DFT results

r²SCAN+rVV10 run on one Li atom on free-standing monolayer h-BN with a 21.8° tilt boundary of pentagons and heptagons, with B-B bonds, where it lands from above (remark: this method missed its lab check) finished: atom height above the monolayer mid-plane = 1.97 Å
r²SCAN+rVV10//rev-vdW-DF2 run on O loss from adsorbed MoO(NH₃) to give Mo(NH₃)* and O* on β-Mo₂N(001) with Mo/N termination (remark: this method puts whole depositions too far uphill) finished: surface reaction energy ΔE, each adsorbate in its own cell = 0.91 eV
r²SCAN+rVV10 run on fluorine-terminated m-HfO₂(1̄11) with a F surface density of 18.3 nm⁻², top Hf atom (originally bonded to already come out onto the surface, 6.3 Å from its site, and has 6 F) carrying 2 NMe2 (the surface has 2 F fewer), in a rebuilt form of the surface, 1.31 nm² cell (remark: the surface has many rebuilt forms, and lower ones may exist; the surface is metastable, as it has a lower form) finished: Bader charge on Hf = 2.62 e, total Bader charge of the ligands = -1.04 e, outward displacement Δz of the hafnium atom = 0.05 Å, shortest hafnium–surface bond length = 2.21 Å, number of bonds still linking the Hf atom to the surface = 3
LAK on r²SCAN geometries run on N-doped SiGe (F-43m, 6.25% of Ge sites substituted, 1.5×10²¹ cm⁻³), ordered alloy, periodic array of neutral dopants, at the undoped r2SCAN lattice, site symmetry 3m, no spin-orbit coupling (remark: not checked against measurements; another form is close in energy, and other methods may prefer it) finished: shift of the valence band maximum on doping, referenced to the host atomic cores = -0.081 eV, retained spectral weight at the valence band maximum (VBM) = 80 %, nitrogen character of the valence band edge = 2.9 %, E_v(minority spin) − E_v(majority spin) = -0.033 eV, ΔE_CBM (doped minus undoped, host cores aligned) = -0.088 eV, retained spectral weight at the conduction band minimum (CBM) = 51 %
B3LYP-D4/C-PCM with 12 explicit outer waters run on aqueous species Si(C₂H₄NO₂)₂(OH)₃⁻, trigonal bipyramidal, singlet, ligand bound by 2 amine N; ligand, in any protonation state: glycinate finished: average Si–N(amine) bond length = 1.991 Å, average Si–OH bond length = 1.653 Å, H-bond count with outer waters (solute as donor) = 3, number of hydrogen bonds accepted from outer-sphere water molecules = 9
r²SCAN ΔSCF on r²SCAN+rVV10 geometries run on (0001) face of beta-Si₃N₄ bearing 6.0 NH₂ and 6.0 NH species per square nanometre, C atom (in C5H5Mg; bonded to H, 2 C and Mg; one of 2 alike) of the adsorbed product of the step N-H* + MgCp2 → N-Mg(C5H5)* + CpH, coverage 0.67 per nm² (remark: its lab check passed, but had no case like this; the product may have lower forms) finished: C 1s core-level binding energy (CLBE, from the surface's pre-adsorption vacuum level, aligned to one measured peak) = 287.74 eV
r²SCAN+rVV10 on rescaled r²SCAN geometries run on ruthenium metal in P6₃/mmc, No. 194, C bound to a monovacancy, C next to 5 Ru (remark: not checked against measurements) finished: binding energy of interstitial carbon to the vacancy excluding ZPE (positive for attraction) = 1.00 eV, energy released when the vacancy captures an interstitial C atom (positive if exothermic, with r²SCAN zero-point correction) = 1.01 eV
ωB97M(2)//PBE0-D3(BJ) run on the gas-phase reaction PH2(tBu) + H2O → PH2(OH) + isobutane (remark: not checked against measurements; the barrier from the reactants' complex may be much higher) finished: Δ‡H (one step, 298 K, from separated reactants) = 304.0 kJ mol⁻¹
scalar-relativistic r²SCAN run on an isolated pair of neutral Ga and Zr atoms, lowest electronic state found, relative to the separate atoms (remark: not checked against measurements) finished: interatomic potential energy U(r) at r = 0.3 Å = 7956.8 eV, interatomic potential energy U(r) at r = 0.35 Å = 5360.3 eV, interatomic potential energy U(r) at r = 0.4 Å = 3723.0 eV, interatomic potential energy U(r) at r = 0.45 Å = 2652.9 eV, interatomic potential energy U(r) at r = 0.5 Å = 1952.9 eV, interatomic potential energy U(r) at r = 0.6 Å = 1069.1 eV
scalar-relativistic MP2 run on isolated neutral Ni–Lu diatomic system, lowest electronic state found, head-on collision, by centre-of-mass energy (remark: not checked against measurements; less sure, as one determinant describes the pair poorly) finished: r_min at 100 eV = 1.041 Å
scalar-relativistic MP2 run on an isolated pair of neutral Ar and Pd atoms, lowest electronic state found, head-on collision, by centre-of-mass energy (remark: not checked against measurements) finished: r_min at 1000 eV = 0.572 Å, r_min at 3000 eV = 0.390 Å
r²SCAN+rVV10//rev-vdW-DF2 run on dissociation of adsorbed Ti(CH₃NCH₂) into adsorbed Ti and adsorbed CH₃NCH₂ on the Al-terminated Al₃Ti(110) surface (remark: the same calculation in rev-vdW-DF2 missed its lab check) finished: reaction barrier measured from the adsorbed reactant = 1.47 eV
HSE06 ΔSCF on r²SCAN+rVV10 geometries run on gaseous (tert-butylimido)tris(dimethylamido)tantalum (Ta(NtBu)(NMe2)3), Ta atom (bonded to 4 N), isolated molecule (remark: its lab check passed, but lacked some of these elements; less sure for a transition metal in a compound) finished: Ta 4f7/2 chemical shift referenced to the tantalum atom bonded to 5 Cl in the free TaCl₅ molecule = -4.95 eV
DFT-r2SCAN run on Rh in Fm-3m, cleavage through a sheet of Mg on Rh sites in the (111) plane, 4.0 Mg per nm² or 1 per 4 primitive cells of the plane, neutral cell, cut between atomic planes 2.19 Å apart (remark: not checked against measurements) finished: energy per unit cross-sectional area to cleave into two relaxed surfaces = 4.29 J/m^2
DFT-PBEsol run on layered hexagonal (held flat) ZnO with Mg on 33.3% of the cation sites, stress-free, one quasi-random Zn32Mg16O48 cell (remark: not checked against measurements) finished: lattice parameter a = 3.445 Å, lattice parameter c = 4.361 Å
DFT-PBEsol run on ZB indium(III) phosphide, Si substitutional on P, charge -1 finished: diagonal element of the isotropic on-site force-constant matrix of Si = 11.1 eV/Å²